First-principles data

Ta₂GaScO₈ (Cm, no. 8) by revPBE (remark: doubtful: the cell and its end members may not have kept one structure) → ΔE_mix vs. Cmc21 ScTaO₄ and Cmc21 GaTaO₄ -13.72 meV per atom